crystal & symmetry & case & functional & calculated smallest direct gap [eV] \\
\hline
WSSe & - & ultrathin sheet & DFT (PBEsol) & 1.820 \\
Ga6P2As3Sb & Cm, monoclinic & - & DFT (r2SCAN) & 0.561 \\